Formula  Symmetry  System  Theory  Remark  Result  experiment
Mn3ZnF8  P-42m  -2.4% uniaxial strain along [001]  PBEsol  -  largest single-site spin moment (m_max) 4.467 Bohr magnetons; E(ε) − E(0) 3.066 meV atom⁻¹; uniaxial stress (+ tensile, − compressive) -3.307 GPa  -
tetragonal Gd3Rh5B2  P4/mbm  -  PBE+U  -  largest single-site spin moment (m_max) 6.920 Bohr magnetons  -
Fe3Co2O5  R-3m  -1.5% uniaxial strain along [0001], other dimensions held  PBEsol  -  largest single-site spin moment (m_max) 3.465 Bohr magnetons  -
cubic YVO3  Pm-3m  -  PBE  doubtful  largest single-site spin moment (m_max) 0.383 Bohr magnetons  YVO3 (phase not stated): ordered moment = 1 μB (for V, C-type phase between 77 and 116 K, noncollinear, neutron scattering)